{"compound": "tetragonal GaTiSbO6", "space_group": "P42nm, #102", "method": "DFT-HSE06", "ε_∞": 4.54, "optical index n": 2.13, "linear birefringence": 0.136, "below-bandgap Fresnel reflectance": 0.130, "electronic polarizability α_e [Å³ per formula unit]": 12.4}
{"compound": "orthorhombic SnCO3", "space_group": "Pnma, #62", "method": "r²SCAN and r²SCAN+rVV10", "remark": "has imaginary modes", "ε_∞": 3.74, "optical index n": 1.93, "linear birefringence": 0.328, "below-bandgap Fresnel reflectance": 0.101, "electronic polarizability α_e [Å³ per formula unit]": 7.79, "highest longitudinal-optic (LO) polar mode frequency [cm^-1]": 1608}
{"compound": "CoO", "space_group": "R-3m", "method": "DFT-HSE06", "ε_∞": 4.91, "optical index n": 2.22, "linear birefringence": 0.012, "below-bandgap Fresnel reflectance": 0.143, "electronic polarizability α_e [Å³ per formula unit]": 2.61, "experiment": "CoO (Fm-3m): electronic permittivity 5.4 (295 K), refractive index 2.3 (at 589 nm)"}
{"compound": "monoclinic Li2SO4·H2O", "space_group": "P21, #4", "method": "DFT-r2SCAN", "ε_∞": 2.19, "ionic dielectric constant": 3.06, "optical index n": 1.48, "linear birefringence": 0.031, "below-bandgap Fresnel reflectance": 0.038, "electronic polarizability α_e [Å³ per formula unit]": 6.95, "experiment": "refractive index 1.4765 (at 589 nm, middle principal value), size of the birefringence 0.024 (single crystal, at 1064 nm)"}
{"compound": "rhombohedral La2CoGaO6", "space_group": "R-3, #148", "method": "r²SCAN+U", "ε_∞": 5.53, "ionic dielectric constant": 19.0, "optical index n": 2.35, "linear birefringence": 0.045, "below-bandgap Fresnel reflectance": 0.163, "electronic polarizability α_e [Å³ per formula unit]": 16.3}
{"compound": "orthorhombic KPbVO4", "space_group": "Pnma, #62", "method": "DFT-HSE06", "ε_∞": 3.89, "optical index n": 1.97, "linear birefringence": 0.078, "below-bandgap Fresnel reflectance": 0.107, "electronic polarizability α_e [Å³ per formula unit]": 13.2}
{"compound": "cubic AlCr5Se8", "space_group": "F-43m, #216", "method": "DFT-HSE06", "ε_∞": 12.0, "optical index n": 3.47, "linear birefringence": 0.000, "below-bandgap Fresnel reflectance": 0.305, "electronic polarizability α_e [Å³ per formula unit]": 55.9}
{"compound": "trigonal BaY6Si3B6O24F2", "space_group": "P3m1, #156", "method": "DFT-r2SCAN", "ε_∞": 3.19, "ionic dielectric constant": 7.12, "optical index n": 1.79, "linear birefringence": 0.036, "below-bandgap Fresnel reflectance": 0.080, "electronic polarizability α_e [Å³ per formula unit]": 46.3}
{"compound": "rhombohedral BaTi4(PO4)6", "space_group": "R-3, #148", "method": "DFT-HSE06", "ε_∞": 3.29, "optical index n": 1.81, "linear birefringence": 0.031, "below-bandgap Fresnel reflectance": 0.084, "electronic polarizability α_e [Å³ per formula unit]": 47.8}
{"compound": "K2NiF4-type Sr2HfO4", "method": "DFT-HSE06", "ε_∞": 3.62, "optical index n": 1.90, "linear birefringence": 0.019, "below-bandgap Fresnel reflectance": 0.097, "electronic polarizability α_e [Å³ per formula unit]": 11.9}
{"compound": "zavaritskite (BiOF)", "space_group": "P4/nmm, #129", "method": "DFT-HSE06", "ε_∞": 4.36, "optical index n": 2.09, "linear birefringence": 0.197, "below-bandgap Fresnel reflectance": 0.124, "electronic polarizability α_e [Å³ per formula unit]": 5.49, "experiment": "refractive index 2.213 (zavaritskite, at 589 nm)"}
{"compound": "NiInF6", "space_group": "P-1", "method": "r²SCAN+U and HSE06", "ε_∞": 2.66, "ionic dielectric constant": 3.22, "optical index n": 1.63, "linear birefringence": 0.100, "below-bandgap Fresnel reflectance": 0.057, "electronic polarizability α_e [Å³ per formula unit]": 8.39}